DFT results

According to DFT-HSE06, the tantalum interstitial in beta-trisilicon tetranitride [P63/m] (charge +2, spin 3/2, about S6 symmetry, nucleus: N with 3 Si at 1.72 to 1.74 Å, 3.28 Å from the atom with the most spin, mean of 6 alike) has a smallest-magnitude principal value of the ¹⁴N hyperfine tensor of 1.10 MHz, a ¹⁴N A-tensor eigenvalue of intermediate magnitude of 1.11 MHz, a ¹⁴N hyperfine A-tensor eigenvalue with the largest absolute value of 2.48 MHz and a core-polarization contribution to the ¹⁴N isotropic hyperfine coupling constant of -0.29 MHz.
According to DFT-HSE06, a nitrogen-on-gallium antisite defect in wurtzite gallium mononitride [P63mc] (charge +3, spin 1/2, about Cs symmetry, nucleus: N with 3 N at 1.30 to 1.39 Å, part of the defect, 2.92 Å from the atom with the most spin) has a smallest-magnitude principal value of the ¹⁴N hyperfine tensor of 0.99 MHz, a ¹⁴N A-tensor eigenvalue of intermediate magnitude of 0.99 MHz, a ¹⁴N hyperfine A-tensor eigenvalue with the largest absolute value of 2.72 MHz and a core-polarization contribution to the ¹⁴N isotropic hyperfine coupling constant of -0.32 MHz.
At the DFT-HSE06 level, a silicon vacancy in sinoite (disilicon dinitride oxide) (charge -3, spin 1/2, about C1 symmetry, nucleus: N with 2 Si at 1.65 to 1.67 Å, with the most spin) shows a smallest-magnitude principal value of the ¹⁴N hyperfine tensor of 5.81 MHz, a ¹⁴N A-tensor eigenvalue of intermediate magnitude of 7.26 MHz, a ¹⁴N hyperfine A-tensor eigenvalue with the largest absolute value of 107 MHz and a core-polarization contribution to the ¹⁴N isotropic hyperfine coupling constant of -33.2 MHz.
At the DFT-HSE06 level, the nitrogen interstitial in monoclinic zirconium oxide (charge 0, spin 1/2, about C1 symmetry, nucleus: N with 1 O at 1.38 Å and 3 Zr at 2.20 to 2.74 Å, part of the defect and with the most spin) (remark: this charge is never the stable one) shows a smallest-magnitude principal value of the ¹⁴N hyperfine tensor of -11.5 MHz, a ¹⁴N A-tensor eigenvalue of intermediate magnitude of -14.8 MHz, a ¹⁴N hyperfine A-tensor eigenvalue with the largest absolute value of 98.2 MHz and a core-polarization contribution to the ¹⁴N isotropic hyperfine coupling constant of -37.4 MHz.
According to DFT-HSE06, Mg on Al's site in wurtzite AlN [P63mc] (charge 0, spin 1/2, about C3v symmetry, nucleus: N with 3 Al at 1.84 to 1.88 Å and 1 Mg at 1.99 Å, 3.33 Å from the atom with the most spin, mean of 3 alike) has a smallest-magnitude principal value of the ¹⁴N hyperfine tensor of -0.66 MHz, a ¹⁴N A-tensor eigenvalue of intermediate magnitude of -0.67 MHz, a ¹⁴N hyperfine A-tensor eigenvalue with the largest absolute value of 5.60 MHz and a core-polarization contribution to the ¹⁴N isotropic hyperfine coupling constant of -2.00 MHz.
According to DFT-HSE06, oxygen-site nitrogen complexed with the hydrogen interstitial in monoclinic hafnium dioxide (charge +1, spin 1/2, on the O site with 3 Hf at a mean 2.08 Å, about C1 symmetry, nucleus: N with 1 H at 1.03 Å and 3 Hf at 2.17 to 2.50 Å, part of the defect and with the most spin) (remark: this charge is never the stable one) has a smallest-magnitude principal value of the ¹⁴N hyperfine tensor of -12.3 MHz, a ¹⁴N A-tensor eigenvalue of intermediate magnitude of -13.0 MHz, a ¹⁴N hyperfine A-tensor eigenvalue with the largest absolute value of 97.2 MHz and a core-polarization contribution to the ¹⁴N isotropic hyperfine coupling constant of -36.4 MHz.
According to DFT-HSE06, carbon-site nitrogen complexed with the nitrogen interstitial in 4H-carborundum (4H polytype, charge +1, spin 1/2, on the quasi-cubic site of C, about Cs symmetry, nucleus: N with 1 C at 1.38 Å and 2 Si at 1.67 to 1.72 Å, part of the defect, 1.38 Å from the atom with the most spin) has a smallest-magnitude principal value of the ¹⁴N hyperfine tensor of 6.29 MHz, a ¹⁴N A-tensor eigenvalue of intermediate magnitude of -6.67 MHz, a ¹⁴N hyperfine A-tensor eigenvalue with the largest absolute value of -6.87 MHz and a core-polarization contribution to the ¹⁴N isotropic hyperfine coupling constant of -3.34 MHz.
At the DFT-HSE06 level, O on N's site in h-BN [P63/mmc] (at the measured lattice, charge 0, spin 1/2, about Cs symmetry, nucleus: N with 3 B at 1.42 to 1.47 Å, 1.47 Å from the atom with the most spin, mean of 2 alike) shows a smallest-magnitude principal value of the ¹⁴N hyperfine tensor of 9.43 MHz, a ¹⁴N A-tensor eigenvalue of intermediate magnitude of 9.72 MHz, a ¹⁴N hyperfine A-tensor eigenvalue with the largest absolute value of 12.7 MHz and a core-polarization contribution to the ¹⁴N isotropic hyperfine coupling constant of 0.06 MHz.
At the DFT-HSE06 level, the nitrogen interstitial in α-aluminium oxide [R-3c] (charge 0, spin 1/2, about C1 symmetry, nucleus: N with 1 O at 1.31 Å and 3 Al at 1.87 to 2.04 Å, part of the defect and with the most spin) shows a smallest-magnitude principal value of the ¹⁴N hyperfine tensor of -12.7 MHz, a ¹⁴N A-tensor eigenvalue of intermediate magnitude of -13.7 MHz, a ¹⁴N hyperfine A-tensor eigenvalue with the largest absolute value of 68.5 MHz and a core-polarization contribution to the ¹⁴N isotropic hyperfine coupling constant of -26.0 MHz.